compound  space group  theory  result
Zr7Co3  P6_3mc, #186  DFT (r2SCAN)  ρ 7.05 g/cm³; ΔE vs. competing phases 29 meV/atom; E_coh per atom 5.56 eV per atom; density of states at the Fermi level 0.87 per eV per atom
Ba3Pd2Sn2  Pbcm, #57  DFT (r2SCAN)  cell volume per atom 31.1 Å³ per atom
Sn7MoO16  C2, #5  DFT-PBEsol  cell volume per atom 11.9 Å³ per atom
MgZn2S3  Cc  r2SCAN+rVV10  ρ 3.41 g/cm³; ΔE vs. competing phases 31 meV/atom; E_coh per atom 3.59 eV per atom